First-principles data

HSE06 gives the point defect Mn$_\text{Zn}$ in wurtzite ZnO (charge +2, spin 3/2, about Cs symmetry, nucleus: Zn with 4 O at 1.93 to 2.15 Å, 3.27 Å from the atom with the most spin) (remark: the isotropic part lacks core polarization) a principal ⁶⁷Zn hyperfine value (smallest in size) of 1.39 MHz, a principal ⁶⁷Zn hyperfine value (middle in size) of 1.48 MHz and a principal ⁶⁷Zn hyperfine value (largest in size) of 1.99 MHz. HSE06 predicts that Zn$_\text{Ga}$-Zn$_\text{Ga}$ in InGaZnO$_{4}$ (P2/m) (Ga and Zn ordered in rows, charge +1, spin 3/2, about Cs symmetry, nucleus: Zn with 4 O at 1.95 to 2.00 Å, part of the defect, 2.52 Å from the atom with the most spin) (remark: the isotropic part lacks core polarization) has a principal ⁶⁷Zn hyperfine value (smallest in size) of -6.53 MHz, a principal ⁶⁷Zn hyperfine value (middle in size) of -8.39 MHz and a principal ⁶⁷Zn hyperfine value (largest in size) of -8.49 MHz.